Computed values

Ba4SbNbS8 [#12] | r2SCAN (remark: doubtful) | density of states within about 0.4 eV of the Fermi level 0.190 states/eV per atom
NbW3S6Se2 [#156] | PBE | density of states within about 0.4 eV of the Fermi level 0.198 states/eV per atom
ZrNbRu2Si2 [#6] | r2SCAN | density of states within about 0.4 eV of the Fermi level 0.567 states/eV per atom
TaWAl2N4 [P3m1] | revPBE | density of states within about 0.4 eV of the Fermi level 0.525 states/eV per atom
RhCo3 [P-6m2] | r2SCAN | density of states within about 0.4 eV of the Fermi level 0.911 states/eV per atom | largest spin moment on one atom 1.888 μB
Ti2NbVO8 [#35], +2.4% uniaxial strain along [010] | PBE (remark: doubtful: the average over energy may be far from the value at the Fermi level itself, and can even change the other way) | density of states within about 0.4 eV of the Fermi level 0.360 states/eV per atom | spin polarisation near the Fermi level 83.40 %
TaSi2C3 [#156] | r2SCAN | density of states within about 0.4 eV of the Fermi level 0.236 states/eV per atom
TaNbMo2Al12 [Pmmm], -2.4% uniaxial strain along [100] | revTPSS | density of states within about 0.4 eV of the Fermi level 0.351 states/eV per atom
Pt3Pd5Si8 [#8] | LDA | density of states within about 0.4 eV of the Fermi level 0.263 states/eV per atom
spinel LiTi2O4, +1.5% biaxial strain in the (001) plane | GFN1-xTB (tight binding) | density of states within about 0.4 eV of the Fermi level 0.508 states/eV per atom | energy relative to the unstrained cell 1.750 meV/atom | mean in-plane stress, positive in tension 2.156 GPa
Hf2WTaO8 [#65], -3% biaxial strain in the (001) plane, other dimensions held | LDA | density of states within about 0.4 eV of the Fermi level 0.496 states/eV per atom | mean in-plane stress, positive in tension -19.60 GPa
AlB5N4P2 [#38] | r2SCAN+rVV10 | density of states within about 0.4 eV of the Fermi level 0.097 states/eV per atom
Pd8Ge3Si [#25] | revTPSS | density of states within about 0.4 eV of the Fermi level 0.443 states/eV per atom
HfZrTiN3 [#156] | r2SCAN | density of states within about 0.4 eV of the Fermi level 0.327 states/eV per atom
SrScCu10 [#191], at 16 GPa | PBE+SOC | density of states within about 0.4 eV of the Fermi level 0.469 states/eV per atom
ScNbP2 [#26] | r2SCAN | density of states within about 0.4 eV of the Fermi level 0.513 states/eV per atom